Calculated properties

Compound  Case  Functional  Remark  Result
EtSH adsorbed on α-cristobalite SiO2(101) with 4.9 OCH3 per nm²  coverage 0.61 per nm², intact  r²SCAN+rVV10  distant slab atoms move, so it may depend on the cell's size; at best metastable, as a reacted form is lower in r2SCAN+rVV10  deformation energy of the surface 0.08 eV; adsorbate preparation energy 0.00 eV; interaction energy of the deformed adsorbate and surface -0.52 eV; nonlocal dispersion component of E_ads -0.27 eV
PH₃ on the bare TaC(100) surface  intact molecule, surface coverage 0.78 nm^-2  r²SCAN+rVV10  -  deformation energy of the surface 0.13 eV; adsorbate preparation energy 0.04 eV; interaction energy of the deformed adsorbate and surface -1.21 eV; nonlocal dispersion component of E_ads -0.22 eV; change in zero-point energy upon adsorption 0.08 eV; highest-frequency harmonic mode of the adsorbate 2418 1/cm
atomic N/IrO₂(110), clean surface  surface coverage 0.83 /nm²  r²SCAN+rVV10  the thin slab distorts; at best metastable, as a reacted form is lower in r2SCAN+rVV10; a bond of the surface opens  deformation energy of the surface 2.13 eV; interaction energy of the deformed adsorbate and surface -5.70 eV; nonlocal dispersion component of E_ads -0.08 eV; change in zero-point energy upon adsorption 0.13 eV; highest-frequency harmonic mode of the adsorbate 1334 1/cm
MeOH adsorbed on hydroxylated monoclinic ZrO2(001), with 7.5 bridging OH per nm²  intact molecule, surface coverage 0.93 nm^-2  r²SCAN+rVV10  -  deformation energy of the surface 0.29 eV; adsorbate preparation energy 0.03 eV; interaction energy of the deformed adsorbate and surface -1.40 eV; nonlocal dispersion component of E_ads -0.22 eV; change in zero-point energy upon adsorption 0.08 eV; highest-frequency harmonic mode of the adsorbate 3352 1/cm